Computed values

crystal & symmetry & system & functional & remark & ionization energy [eV] & experiment \\
\hline
ZnMg₂O₃ & No. 129 & (100)-oriented surface, 9.0 Å film & DFT (r2SCAN) & - & 4.64 & - \\
fluorite CaF₂ & - & (311)-oriented surface, 9.8 Å film & SG4 & - & 7.27 & CaF2 (Fm-3m): ionisation energy = 11.96 eV (printed as work function, Fermi energy plus half the gap) \\
BiAuCaSe₃ & No. 11 & (010)-oriented surface, 4.0 Å film & DFT (PBEsol) & - & 5.30 & - \\
Mo2S3Te & C2/m & sheet, 3 layers & DFT (LDA) & doubtful & 4.66 & - \\
SrAg2Te2 & C2/c & (110) surface, 9.7 Å film & HISS & - & 5.25 & - \\
SnIn₂Se & No. 122 & (110)-oriented surface, 9.0 Å film & SCAN & - & 4.66 & - \\
BiBr3 & P21/c & sheet, 2 layers & optB88-vdW & - & 7.42 & - \\
Mo₂SeTe₃ & No. 12 & 2D slab, 1 layer & rMS-RPBEl & doubtful & 4.75 & - \\
Sr2SbBr & I41/amd & (101) surface, 5.8 Å film & HSE12 & - & 3.48 & - \\
PbCdSnTe3 & Imm2 & (100) surface, 4.4 Å film & vdW-DF2 & - & 4.82 & - \\
MgAg2SiS4 & I-42m & (100) surface, 13.7 Å film & HSEsol & - & 6.94 & - \\
HgGeS & P3m1 & (11-20) surface, 8.9 Å film & DFT (PBEsol) & - & 4.88 & - \\
KMnVF6 & P312 & (11-20) surface, 10.9 Å film & DFT (PBEsol) & - & 4.36 & - \\
PbCs₂Br₄ & No. 12 & (100)-oriented surface, 12.5 Å film & DFT (LDA) & - & 5.62 & - \\
Bi₅SbSe₂Te₇ & No. 8 & 2D slab, 2 layers & HISS & doubtful & 5.56 & - \\
Mg2MnI6 & - & sheet & DFT (PBEsol) & - & 5.69 & - \\